First-principles data

r2SCAN+rVV10//rev-vdW-DF2 gives the reaction Rh(EtCp)(cod)* → Rh(cod)* + (EtCp)* on Rh(111) precovered with 10.2 H per nm² (1.57 nm² cell, cod: 1,5-cyclooctadiene) (remark: the same calculation in rev-vdW-DF2 missed its lab check on clean surfaces' barriers; the path may rise further; only an estimate, as no saddle converged; the slab's lower magnetic state isn't used) a forward activation barrier from the adsorbed reactant of 0.39 eV.
r2SCAN+rVV10//rev-vdW-DF2 gives the reaction AlH(iPr-amd)* → AlH* + iPr-amd* on Al-terminated NiAl(100) (iPr-amd: N,N'-diisopropylacetamidinate) (remark: the same calculation in rev-vdW-DF2 missed its lab check; the barrier may be too low, as DFT didn't follow the whole path) a forward activation barrier from the adsorbed reactant of 0.93 eV.
RPBE//rev-vdW-DF2 predicts that the reaction RuCl2(CO)3* → RuCl2(CO)2* + CO* on Ru/Si-terminated CsCl-type RuSi(110) precovered with 10.3 H per nm² (in-plane cell area 0.97 nm²) has a forward activation barrier from the adsorbed reactant of 0.21 eV, an Ea,app (from the gas-phase reactant) of 0.08 eV and a transition-state destabilisation relative to the clean surface, both energies referenced to the gas (positive = less stable) of 0.91 eV.
r2SCAN+rVV10//rev-vdW-DF2 predicts that the reaction (Cp)* → cyclo[CCHCHCHCH]* + H* on Al/Cu-terminated θ-CuAl2(101) (remark: the same calculation in rev-vdW-DF2 missed its lab check) has a forward activation barrier from the adsorbed reactant of 1.49 eV.
r2SCAN+rVV10//rev-vdW-DF2 predicts that the reaction AlCl3* → AlCl2* + Cl* on Al-terminated RuAl(100) precovered with 1.9 tmm per nm² (1.07 nm² cell, tmm: trimethylenemethane) (remark: the same calculation in rev-vdW-DF2 missed its lab check on clean surfaces' barriers; the saddle has no imaginary mode on a rigid slab; the saddle is mainly another motion than the bond's breaking) has a forward activation barrier from the adsorbed reactant of 1.32 eV and an Ea,app (from the gas-phase reactant) of -1.40 eV.
optB88-vdW//rev-vdW-DF2 gives the elementary step SiH₃Cl* → SiH₂Cl* + H* on NiSi(111) (Ni/Si termination) precovered with 1.9 cyclopentadienyl (Cp) per nm² (in-plane cell area 1.54 nm²) (remark: the same calculation in rev-vdW-DF2 missed its lab check on clean surfaces' barriers; an adsorbed state may be short-lived; the surface itself rearranges) a forward activation barrier from the adsorbed reactant of 0.27 eV.
r2SCAN+rVV10//rev-vdW-DF2 predicts that the reaction Zr(CH3O)(MeCp)2(CH3)* → Zr(CH3O)(MeCp)2* + CH3* on Si-terminated ZrSi2(021) (axes c < a < b) (remark: the same calculation in rev-vdW-DF2 missed its lab check; only an estimate, as no saddle converged) has a forward activation barrier from the adsorbed reactant of 0.37 eV and an Ea,app (from the gas-phase reactant) of -1.25 eV.
RPBE//rev-vdW-DF2 gives surface decomposition of MoOI₂* to MoI₂* + O* on the Si termination of Mo₅Si₃(110) (remark: the saddle has no imaginary mode on a rigid slab) a forward activation barrier from the adsorbed reactant of 0.08 eV.
rev-vdW-DF2 predicts that the reaction cyclo[C(CH3)(NCH3)N(CH3)Si]* → SiC(CH3)(NCH3)2* on Ni(111) (remark: this method missed its lab check; a bond is so stretched that an adsorbate may be little more than its pieces; probably too high; only an estimate, as no saddle converged; further bonds break past the saddle) has a forward activation barrier from the adsorbed reactant of 1.18 eV.
optB88-vdW//rev-vdW-DF2 gives the reaction MoO2(acac)2* → MoO2(CH3C(O)CC(CH3)O)(acac)* + H* on Mo(110) precovered with 1.1 acac per nm² (1.75 nm² cell, acac: acetylacetonate) (remark: the same calculation in rev-vdW-DF2 missed its lab check on clean surfaces' barriers; the program warned about an electronic state; the barrier may be far too high, as the path may not begin at the reactant's lowest pose; the search may have missed a lower arrangement of the layer) a forward activation barrier from the adsorbed reactant of 0.90 eV.
rev-vdW-DF2 predicts that the reaction CH3CH2I* → CH3CHI* + H* on Ir(111) precovered with 1.9 (MeCp) per nm² (1.61 nm² cell) (remark: this method missed its lab check on clean surfaces' barriers; the barrier may be too high, as the path starts above the reactants' lowest state) has a forward activation barrier from the adsorbed reactant of 1.05 eV and an activation barrier for the back reaction starting from separately adsorbed products of 1.21 eV.
rev-vdW-DF2 predicts that the reaction Co(iPr-dad)2* → Co(CH3CH(CH3)NCHCNCH(CH3)CH3)(iPr-dad)* + H* on Si-terminated CoSi2(111) precovered with 2.0 N(CH3)2 per nm² (1.49 nm² cell, iPr-dad: 1,4-diisopropyl-1,4-diazabutadiene) (remark: this method missed its lab check on clean surfaces' barriers; the barrier may be too high, as the path starts above the reactants' lowest state) has a forward activation barrier from the adsorbed reactant of 0.81 eV and a transition-state destabilisation relative to the clean surface, both energies referenced to the gas (positive = less stable) of 0.40 eV.
r2SCAN+rVV10//rev-vdW-DF2 predicts that the Ru(acac)2(CO)₂* → Ru(acac)(CO)₂* + acac* step on Ru(101̄5) with 8.9 H per 100 Å² preadsorbed (1.69 nm² cell, acac: acetylacetonate) (remark: the same calculation in rev-vdW-DF2 missed its lab check on clean surfaces' barriers; the barrier may be too high, as the path starts above the reactants' lowest state; DFT didn't follow the whole path) has a forward activation barrier from the adsorbed reactant of 0.53 eV.
RPBE//rev-vdW-DF2 gives SiH₃OCH(CH₃)₂(a) → CH₃CH(CH₃)O(a) + SiH₃(a), Ti₅Si₃(0001), Si/Ti termination (remark: the program warned about an electronic state; the barrier may be too low, as DFT didn't follow the whole path; it probably has a faster way to split) a forward activation barrier from the adsorbed reactant of 0.28 eV and an Ea,app (from the gas-phase reactant) of -1.45 eV.
RPBE//rev-vdW-DF2 gives the elementary step Si₃H₈* → SiH₃SiHSiH₃* + H* on CoSi(100) (Co/Si termination, PF₃ precoverage 4.3 nm⁻²) (in-plane cell area 1.17 nm²) (remark: further bonds break past the saddle) a forward activation barrier from the adsorbed reactant of 1.89 eV and an Ea,app (from the gas-phase reactant) of 1.97 eV.
r2SCAN+rVV10//rev-vdW-DF2 gives the reaction SiH3CH3* → SiH2CH3* + H* on Si-terminated Mo3Si(110) precovered with 7.4 CH3 per nm² (1.35 nm² cell) (remark: the same calculation in rev-vdW-DF2 missed its lab check on clean surfaces' barriers; the layer rearranges into a higher form than its reference, and a lower one may exist; the layer has a lower arrangement that the search missed) a forward activation barrier from the adsorbed reactant of 0.29 eV.
r2SCAN+rVV10//rev-vdW-DF2 predicts that the reaction Ni(iPr-amd)2* → Ni(CH3CH(CH3)NC(CH3)NC(CH3)CH3)(iPr-amd)* + H* on Al-terminated Ni2Al3(10-11) (iPr-amd: N,N'-diisopropylacetamidinate) (remark: the same calculation in rev-vdW-DF2 missed its lab check; the barrier may be far too high, as the path may not begin at the reactant's lowest pose) has a forward activation barrier from the adsorbed reactant of 1.63 eV and an Ea,app (from the gas-phase reactant) of -3.62 eV.
r2SCAN+rVV10//rev-vdW-DF2 predicts that the reaction TaNBr4* → TaBr4* + N* on N-terminated ε-TaN(10-11) (remark: the same calculation in rev-vdW-DF2 missed its lab check; a lower path, on which other bonds change too, may exist) has a forward activation barrier from the adsorbed reactant of 2.62 eV.
r2SCAN+rVV10//rev-vdW-DF2 predicts that the reaction SiH2Cl2* → SiH2Cl* + Cl* on Si-terminated PtSi(011) (axes b < a < c) precovered with 3.8 CH2CHCH2 per nm² (in-plane cell area 1.58 nm²) (remark: the same calculation in rev-vdW-DF2 missed its lab check on clean surfaces' barriers; the barrier may be too high, as the path starts above the reactants' lowest state; the layer rearranges into a higher form than its reference, and a lower one may exist) has a forward activation barrier from the adsorbed reactant of 1.29 eV, an activation barrier for the back reaction starting from separately adsorbed products of 1.99 eV, an Ea,app (from the gas-phase reactant) of 0.85 eV and a transition-state destabilisation relative to the clean surface, both energies referenced to the gas (positive = less stable) of 0.83 eV.
optB88-vdW//rev-vdW-DF2 predicts that the reaction cyclo[C(CH)CCCHCH]* → cyclo[CCCCHCH]* + CH* on Al-terminated D023-ZrAl3(110) (remark: the same calculation in rev-vdW-DF2 missed its lab check) has a forward activation barrier from the adsorbed reactant of 1.63 eV.
optB88-vdW//rev-vdW-DF2 predicts that the reaction Si2Cl6* → 2 SiCl3* on Ni-terminated δ-Ni2Si(100) (axes b < a < c) precovered with 22.9 Ni per nm² (in-plane cell area 1.05 nm²) (remark: the same calculation in rev-vdW-DF2 missed its lab check on clean surfaces' barriers; the path may rise further; only an estimate, as no saddle converged; further bonds break past the saddle) has a forward activation barrier from the adsorbed reactant of 0.19 eV and an Ea,app (from the gas-phase reactant) of -1.12 eV.
r2SCAN+rVV10//rev-vdW-DF2 predicts that the SiH₃SiH₂SiH₂–H bond-breaking step Si₃H₈* → SiH₃SiH₂SiH₂* + H* on Si-terminated TaSi₂(101̄2) with 7.9 CH₃O nm⁻² preadsorbed (in-plane cell area 1.53 nm²) (remark: the same calculation in rev-vdW-DF2 missed its lab check on clean surfaces' barriers; the surface itself rearranges; the layer rearranges into a lower form than its reference; an adsorbed state may be short-lived; it may split as it lands; the layer has a lower arrangement that the search missed; counts from the reactant's rearranged layer; the top may be too high, as its layer is in a higher form than the reactant's; the search may have missed a lower arrangement of the layer; may include a further rebuilding of the surface; getting through the layer probably has a higher barrier) has a forward activation barrier from the adsorbed reactant of 0.98 eV.
optB88-vdW//rev-vdW-DF2 gives the loss of one H atom from adsorbed CH₃C(CH₂)CH₃ to the Hf/N-terminated HfN(100) surface, leaving CH₃C(CH₂)CH₂* and H* (remark: the same calculation in rev-vdW-DF2 missed its lab check) a forward activation barrier from the adsorbed reactant of 0.88 eV and an Ea,app (from the gas-phase reactant) of -0.22 eV.
RPBE//rev-vdW-DF2 gives H loss from CH₃OH* to give CH₃O* and H* on the Si-terminated (210) facet of HfSi (axis convention b < c < a) a forward activation barrier from the adsorbed reactant of 0.57 eV and an Ea,app (from the gas-phase reactant) of -0.04 eV.